Simulation summary

r2SCAN on HSE06 geometries gives the Cu$_\text{Zn}$-Na$_\text{Zn}$ complex in zinc oxide (charge -1, spin 1/2, about Cs symmetry, nucleus: Zn with 4 O at 1.95 to 1.98 Å, 3.25 Å from the atom with the most spin, mean of 2 alike) a quadrupole coupling eQVzz/h of ⁶⁷Zn of 2.48 MHz and a net spin on the atom (in its Voronoi cell) of -0.001 electrons.
r2SCAN on HSE06 geometries predicts that the Ge$_\text{In}$-Zn$_\text{In}$ complex in bixbyite indium oxide (space group Ia$\bar{3}$, no. 206) (charge +1, spin 1/2, on the In site with 6 O at a mean 2.18 Å and the In site with 6 O at a mean 2.19 Å, about C1 symmetry, nucleus: Zn with 5 O at 2.04 to 2.19 Å, part of the defect, 2.19 Å from the atom with the most spin) (remark: a lower, rearranged state exists) has a quadrupole coupling eQVzz/h of ⁶⁷Zn of -11.6 MHz and a net spin on the atom (in its Voronoi cell) of 0.030 electrons.
r2SCAN on HSE06 geometries gives the Zn$_\text{Al}$-Zn$_\text{Al}$ complex in aluminum nitride (charge 0, spin 1, about Cs symmetry, nucleus: Zn with 4 N at 1.94 to 2.30 Å, part of the defect, 1.98 Å from the atom with the most spin) (remark: sensitive to the k-mesh) a quadrupole coupling eQVzz/h of ⁶⁷Zn of 58.1 MHz and a net spin on the atom (in its Voronoi cell) of 0.061 electrons.